Computed values

[optB86b-vdW] Al2PAs (space group C2/m): density of states within about 0.4 eV of the Fermi energy = 0.205 states/eV per atom
[r2SCAN] antiperovskite Mn4N, H_N, 1 of 7 replaced: density of states within about 0.4 eV of the Fermi energy = 0.733 states/eV per atom, DOS spin polarization near EF = -50.28 %
[rev-vdW-DF2] NbSn2S6 (space group C2/m), Pb_Sn, 1 of 12 replaced (remark: doubtful: the cells may differ in a second way, such as a distortion that only some of them made, so their differences needn't come from the stated change): density of states within about 0.4 eV of the Fermi energy = 0.255 states/eV per atom
[r2SCAN] HfVCo4 (space group F-43m), Va_Co^×, 24 atoms/cell: density of states within about 0.4 eV of the Fermi energy = 0.966 states/eV per atom, DOS spin polarization near EF = -15.13 %
[r2SCAN] Nb5Mo (space group Cmmm): density of states within about 0.4 eV of the Fermi energy = 1.149 states/eV per atom
[LDA] Zr2Ti2VN5 (space group R-3m), Va_Ti^×, 40 atoms/cell: density of states within about 0.4 eV of the Fermi energy = 0.406 states/eV per atom
[HSE12] Nb3Si5C8 (space group P3m1), Ta_Nb (site 3 of 3), 8.33% Ta doping: density of states within about 0.4 eV of the Fermi energy = 0.210 states/eV per atom
[PBEsol] URhAl (space group P-62m): density of states within about 0.4 eV of the Fermi energy = 1.725 states/eV per atom, DOS spin polarization near EF = 51.11 %, largest local spin magnetic moment μ_spin = 1.554 Bohr magnetons [observed: ordered moment = 0.94 μB (ZrNiAl type, for U, polarized neutron diffraction)]
[r2SCAN] Rh3Zn (space group I4/mmm), V_Zn^×, 32 atoms/cell: density of states within about 0.4 eV of the Fermi energy = 0.899 states/eV per atom
[HSEsol] Nb8As3P5 (space group Cmm2), V_Nb^× (site 3 of 5), 32 atoms/cell: density of states within about 0.4 eV of the Fermi energy = 0.303 states/eV per atom
[PBEsol] V15Al (space group Pm-3m): density of states within about 0.4 eV of the Fermi energy = 1.412 states/eV per atom
[PBEsol] LaPt4Zn (space group Cmmm), Al substituting for Zn, 1 in 6: density of states within about 0.4 eV of the Fermi energy = 0.411 states/eV per atom
[r2SCAN] Mg3Y3PtAgAl (space group P-6): density of states within about 0.4 eV of the Fermi energy = 0.642 states/eV per atom
[r2SCAN] W2Mo (space group Cmmm), neutral Mo vacancy, 24-atom cell: density of states within about 0.4 eV of the Fermi energy = 0.514 states/eV per atom
[HSE06+D3(BJ)] TaSn4S6Se4 (space group P3m1), N_S (site 6 of 6), 1 of 18 replaced: density of states within about 0.4 eV of the Fermi energy = 0.199 states/eV per atom
[r2SCAN] Sc2FeC2 (space group C2/m), Ni_Fe, 1 of 6 replaced: density of states within about 0.4 eV of the Fermi energy = 0.474 states/eV per atom, DOS spin polarization near EF = -14.58 %, M_tot per cell = 7.889 Bohr magnetons, largest local spin magnetic moment μ_spin = 1.867 Bohr magnetons